Computed values

When B2 IrAl in #221 is calculated with DFT (PBE) (remark: doubtful), the density of electronic states g(E) within roughly 0.2 eV on either side of the Fermi level is 0.255 states/eV per atom and the avg. Fermi velocity v_F is 3.853 10⁵ m/s.

We ran PBE+SOC on beta′-AuZn (-0.8% isotropic strain within the (001) plane) and found that its density of electronic states g(E) within roughly 0.2 eV on either side of the Fermi level is 0.231 states/eV per atom and its avg. Fermi velocity v_F is 14.60 10⁵ m/s.